DFT results

Crystal; Case; Theory; Remark; Result
O adsorbed on clean Ge(100)-p(2×2) with tilted dimers, 12.5 atoms/nm²; in-plane supercell area: 1.28 nm2; r2SCAN+rVV10; a rebuilt layer, which a real surface needn't reach; "mean net Bader charge before modification, lifted surface Ge atoms bonded to 2 added O atoms 0.03 e; ⟨q_Bader⟩ after modification, lifted surface Ge bonded to 2 added O 1.33 e"
a rearranged form of amorphous InGaZnO4 with OH, after replacing 3.4 OH per nm² by Cl; 1.16 nm² cell; r2SCAN+rVV10; "a rebuilt layer, which a real surface needn't reach; one patch of a glass that a learned potential made"; "mean net atomic charge (Bader) before modification, surface Ga that gains 1 added Cl neighbors 1.92 e; mean Bader charge of surface Ga bonded to 1 added Cl, after modification 1.86 e; d_bb(Ga–O), mean over intact back bonds, before modification, surface Ga bonded to 1 added Cl 1.877 Å; mean Ga–O back-bond length after modification, intact back bonds of surface Ga bonded to 1 added Cl 1.851 Å"